Computed values

We ran r2SCAN on CsVBr$_{3}$ (#194) (spin-polarized, FM) and found that its magnetic moment per atom is 0.60 μB/atom.
When ScMn2Sb2 (P-3m1) (+2.4% biaxial strain in the (0001) plane) is calculated with PBE, the magnetic moment per atom is 0.00 μB/atom.
When ordered Hf$_{0.5}$Ti$_{0.5}$VO$_{4}$ (#8) (biaxially strained by +2.4% in the (010) plane) is calculated with PBEsol, the magnetic moment per atom is 0.17 μB/atom.
We ran PBEsol on RuCo$_{3}$GeSi$_{3}$ (#146) (biaxially strained by -1.5% in the (0001) plane) and found that its magnetic moment per atom is 0.11 μB/atom.
When Sr$_{2}$RuNbO$_{6}$ (#12) (biaxially strained by -1.6% in the (001) plane) is calculated with PBEsol, the magnetic moment per atom is 0.10 μB/atom.
When HfTi$_{2}$TaO$_{8}$ (#6) (same cell size and shape as HfTi$_{2}$VO$_{8}$) is calculated with HSE06, the magnetic moment per atom is 0.08 μB/atom.
When CoCdO$_{2}$ (#166) (same cell size and shape as CoNiO$_{2}$) is calculated with PBE, the magnetic moment per atom is 0.74 μB/atom.
When Ni$_{4}$SbB$_{3}$O$_{10}$ (#8) is calculated with PBE+U, the magnetic moment per atom is 0.00 μB/atom.